MoFe2Ge3 in Pmc21 by DFT (r2SCAN) -> E_f 0.01 eV per atom
MoTmO₄ in C2/c by r2SCAN+U -> E_f -2.96 eV per atom